Calculated properties

## PtNi3 in C2/m, No. 12
PBE results
magnetic moment: 0.56 μB/atom
experiment: Ni0.75Pt0.25 (alloy): saturation moment per atom = 0.44 μB

## Li4CoCuIn2 in R3m, No. 160, +0.75% isotropic strain within the (11-20) plane
PBEsol results
magnetic moment: 0.03 μB/atom

## CrFeSe2 in P-4m2
LDA results
magnetic moment: 0.61 μB/atom

## TiPt6Si6 in P6/mmm, No. 191, at a pressure of 10 GPa
PBE results
magnetic moment: 0.00 μB/atom

## FeI2 in P-3m1, No. 164
LDA results
magnetic moment: 0.00 μB/atom

## GdZn3 in Pmmm, No. 47
LDA (VWN) results
remark: not the ground state
magnetic moment: 1.93 μB/atom

## FePtNi6 in P4/mmm, No. 123
rSCAN results
magnetic moment: 0.94 μB/atom

## CoPtPdNi in Pm, No. 6, (001) plane strained biaxially by +1%, remaining dimensions unchanged
PBEsol results
magnetic moment: 0.83 μB/atom